DFT results

YCrF₆ (C2/m, no. 12) | r2SCAN+U+rVV10 | n(Y 4d) per atom summed over filled states: 0.9 | occupied Y 4d band center relative to the valence band maximum: -4.35 eV | n(Cr 3d) per atom summed over filled states: 3.9 | occupied Cr 3d band center relative to the valence band maximum: -2.02 eV | n(F 2p) per atom summed over filled states: 5.6 | occupied F 2p band center relative to the valence band maximum: -3.61 eV